At the transition-state theory on optB88-vdW//r2SCAN+rVV10 level, the reaction RuCpEt(CO)2 → RuC9H10O2* (in which its C bonds to the surface's N; RuCpEt(CO)2 = dicarbonyl(cyclopentadienyl)(ethyl)ruthenium) on clean TiN (100) facet (1.16 nm² cell, gas at 10 Pa) (remark: r2SCAN+rVV10 missed its lab check on sticking probabilities; the product can fall back, so it assumes a further step that takes 1 s; the saddle may be that of another motion) shows a log10 of the site-normalized net reaction rate in s⁻¹ at 150 °C, with competing channels neglected of -4.9, a log10 of the site-normalized net reaction rate in s⁻¹ at 250 °C, with competing channels neglected of -5.1, a log10 of the site-normalized net reaction rate in s⁻¹ at 350 °C, with competing channels neglected of -6.9 and a log10 of the site-normalized net reaction rate in s⁻¹ at 450 °C, with competing channels neglected of -8.1. At the transition-state theory on r2SCAN+rVV10 level, the reaction Ru(EtCp)(dmpd) → Ru(dmpd)* + EtCp* (Ru(EtCp)(dmpd) = (2,4-dimethylpentadienyl)(ethylcyclopentadienyl)ruthenium) at a full inhibitor layer of butanethiol (bound by BuSH → C4H9S* + ½ H2; 6.1 per nm²) on bare Cu(111) surface (1.48 nm² cell, gas at 10 Pa) (remark: not checked against measurements; a surface atom is drawn up, over an unknown barrier; from a constrained structure, not a true saddle; its electronic state is in doubt; the final products' energy is unknown; with estimated vibrations) shows a log10 of the site-normalized net reaction rate in s⁻¹ at 150 °C, with competing channels neglected of -49.9, a log10 of the site-normalized net reaction rate in s⁻¹ at 250 °C, with competing channels neglected of -40.7 and a log10 of the site-normalized net reaction rate in s⁻¹ at 350 °C, with competing channels neglected of -34.3.